Simulation summary

B-doped Al(111) (one substitutional dopant, site 2.4 Å below the surface), B relaxes off the site; rev-vdW-DF2 (remark: a whole plane shifted sideways, so it may depend on the slab's size; metastable, as a structure with a displaced host atom lies lower); height h of B above the top atoms of the bare surface -0.88 Å; off-centre displacement of the boron atom 2.02 Å; d_min(B–Al) 2.17 Å; AIM atomic charge q_B -3.13 e; maximal displacement magnitude among host atoms 1.06 Å
substitutional B at a lattice site 2.2 Å below the stepped Ir(211) surface, B relaxes off the site; rev-vdW-DF2 (remark: metastable, as the impurity lies over 1 eV lower away from the site); height h of B above the top atoms of the bare surface -1.76 Å; off-centre displacement of the boron atom 1.01 Å; d_min(B–Ir) 2.01 Å; AIM atomic charge q_B 0.54 e; maximal displacement magnitude among host atoms 0.29 Å
B substituting for one Si atom at a depth of 2.3 Å in Mo/Si-terminated tetragonal MoSi2(110); rev-vdW-DF2; height h of B above the top atoms of the bare surface -2.23 Å; off-centre displacement of the boron atom 0.23 Å; d_min(B–Mo) 2.31 Å; d_min(B–Si) 2.33 Å; AIM atomic charge q_B -0.53 e; maximal displacement magnitude among host atoms 0.30 Å
C54-TiSi2(111) slab with one B atom substituted at the Ti site 1.8 Å below its Si-terminated surface, axes a < b < c, B relaxes off the site; rev-vdW-DF2 (remark: the clean surface is partly reconstructed; a host atom moved far off its site; metastable, as the impurity lies lower away from the site); height h of B above the top atoms of the bare surface -0.99 Å; off-centre displacement of the boron atom 1.29 Å; d_min(B–Si) 1.99 Å; d_min(B–Ti) 2.20 Å; AIM atomic charge q_B -1.42 e; maximal displacement magnitude among host atoms 1.33 Å
N-terminated (10-11) surface of epsilon-phase TaN containing one B-on-Ta point defect at a depth of 0.6 Å, B relaxes off the site; rev-vdW-DF2; height h of B above the top atoms of the bare surface -1.18 Å; off-centre displacement of the boron atom 1.11 Å; d_min(B–N) 1.44 Å; AIM atomic charge q_B 1.16 e; maximal displacement magnitude among host atoms 0.24 Å
transition state for B diffusion into Ru(0001), 1.7 B atoms/nm², between its most stable site up to 2.15 Å deep and that 2.15 to 4.3 Å deep; rev-vdW-DF2; height h of B above the top atoms of the bare surface -2.03 Å; d_min(B–Ru) 1.86 Å; AIM atomic charge q_B 0.75 e
one boron atom incorporated on the silicon sublattice in the outermost plane of the silicon-terminated (021) face of ZrSi2, axes c < a < b; rev-vdW-DF2; height h of B above the top atoms of the bare surface -0.49 Å; off-centre displacement of the boron atom 0.52 Å; d_min(B–Si) 1.95 Å; AIM atomic charge q_B -1.44 e; maximal displacement magnitude among host atoms 0.11 Å
atomic B on the Al-terminated θ-CuAl2(001) surface, 1.4 B atoms/nm², most stable site; rev-vdW-DF2; height h of B above the top atoms of the bare surface 0.82 Å; d_min(B–Cu) 2.09 Å; d_min(B–Al) 2.17 Å; AIM atomic charge q_B -2.26 e
B in place of one Ni atom in the top plane of the ferromagnetic Ni(100) surface; rev-vdW-DF2; height h of B above the top atoms of the bare surface -0.49 Å; off-centre displacement of the boron atom 0.49 Å; d_min(B–Ni) 2.07 Å; AIM atomic charge q_B -0.09 e; change in the slab's magnetic moment -2.4 μB; maximal displacement magnitude among host atoms 0.49 Å
B in place of one N atom in the top plane of the TiN(100) surface; rev-vdW-DF2; height h of B above the top atoms of the bare surface 0.19 Å; off-centre displacement of the boron atom 0.19 Å; d_min(B–Ti) 2.18 Å; AIM atomic charge q_B -1.47 e; maximal displacement magnitude among host atoms 0.05 Å
B at a subsurface interstitial site of the Al/Ni-terminated NiAl(110) surface, 1.4 B atoms/nm², most stable site up to 2.15 Å deep; rev-vdW-DF2; height h of B above the top atoms of the bare surface -0.74 Å; d_min(B–Ni) 1.97 Å; d_min(B–Al) 2.13 Å; AIM atomic charge q_B -0.93 e
saddle point for B migration into the Al-terminated (110) surface of Al3Ta, 1.4 B atoms/nm², between its most stable site up to 2.15 Å deep and that 2.15 to 5 Å deep; rev-vdW-DF2; height h of B above the top atoms of the bare surface -4.75 Å; d_min(B–Al) 1.93 Å; d_min(B–Ta) 2.17 Å; AIM atomic charge q_B -2.27 e
B in place of one Al atom in the top plane of the Al-terminated γ-TiAl(110) surface, indices of the four-atom cell; rev-vdW-DF2; height h of B above the top atoms of the bare surface -0.66 Å; off-centre displacement of the boron atom 0.66 Å; d_min(B–Al) 2.19 Å; d_min(B–Ti) 2.39 Å; AIM atomic charge q_B -1.68 e; maximal displacement magnitude among host atoms 0.18 Å
B in place of one Mo atom 2.5 Å below the Mo(111) surface; rev-vdW-DF2; height h of B above the top atoms of the bare surface -3.15 Å; off-centre displacement of the boron atom 0.70 Å; d_min(B–Mo) 2.09 Å; AIM atomic charge q_B -0.68 e; maximal displacement magnitude among host atoms 1.06 Å
one boron atom incorporated on the aluminum sublattice in the outermost plane of the aluminum-terminated (110) face of Al3Ti; rev-vdW-DF2; height h of B above the top atoms of the bare surface -0.57 Å; off-centre displacement of the boron atom 0.67 Å; d_min(B–Al) 2.17 Å; d_min(B–Ti) 2.31 Å; AIM atomic charge q_B -1.96 e; maximal displacement magnitude among host atoms 0.22 Å
subsurface interstitial B under the Ru/Si-terminated CsCl-type RuSi(110) surface, 1.4 B atoms/nm², most stable site 2.15 to 4.3 Å deep; rev-vdW-DF2; height h of B above the top atoms of the bare surface -3.11 Å; d_min(B–Si) 1.90 Å; d_min(B–Ru) 2.13 Å; AIM atomic charge q_B -1.19 e